barium oxide BaO (P-4b2)
functional: r²SCAN
total magnetic moment per atom: 0.00 Bohr magnetons per atom

Gd-V compound GdV (P4/nmm)
functional: r²SCAN
ΔHf: 0.20 eV atom⁻¹

platinum silicide Pt3Si (I4/mcm), (110)-oriented surface
functional: r²SCAN
specific surface energy: 1.68 J/m^2

CuSrAsF7 (P2_1/c)
functional: r²SCAN
calculated density: 3.86 g/cm3
energy relative to competing phases: 25 meV/atom
cohesive energy Ec: 4.19 eV atom⁻¹